Computed values

r2SCAN+rVV10 run on Mn2NbS6 [C2/m] finished: exfoliation energy per unit area = 21.5 meV/Å^2
r2SCANh run on Al₂SiSe [I-42d] finished: total magnetic moment per atom = 0.00 μB/atom
r2SCAN+U run on Li₇Ni₅V₆O₂₄ [P-1] (remark: the magnetic order is undecided) finished: total magnetic moment per atom = 0.21 μB/atom
r2SCAN+rVV10 run on NaNdS₂ [R-3m] finished: formation energy per atom = -2.10 eV per atom
optB86b-vdW run on SnGeSe₂ [Pmc2₁] finished: total magnetic moment per atom = 0.00 μB/atom
r²SCAN run on ScHf₅N₄ [C2/m] finished: bulk modulus B_0 = 202 GPa
r2SCAN+rVV10 run on Nb₃VSe₆(0001) surface [P6₃22] finished: specific surface energy = 0.97 J m-2
r²SCAN run on LuNi₄P₂ [P4₂/mnm] finished: ρ = 9.04 g/cc, signed distance to the hull of all other phases (positive above) = -10 meV atom⁻¹, cohesive energy E_c = 5.11 eV per atom, Fermi-level density of states = 0.66 per eV per atom
r²SCAN run on SrCa₂Ti₂O₇(110) surface [I4/mmm] finished: E_vac − E_VBM = 6.12 eV
RPBE run on Ti₂AlGe₃(001) surface [Amm2] (remark: on the first side of (001), next to Ge and Ti) finished: activation barrier E_a for dissociating gaseous N₂ on the surface, calculated with the RPBE functional = 1.72 eV
r²SCAN run on Sc32Mg16CO15 [R-3m], no spin finished: formation energy per atom = -1.51 eV per atom
r2SCAN+rVV10 run on La₄Sb₃O₄ [I4/mmm] finished: total magnetic moment per atom = 0.00 μB/atom